DFT results

* AlAu₅Cu (space group Cmcm): DFT-r2SCAN R at λ = 450 nm 57 %, R at λ = 550 nm 62 %, R at λ = 633 nm 67 %, R at λ = 650 nm 68 %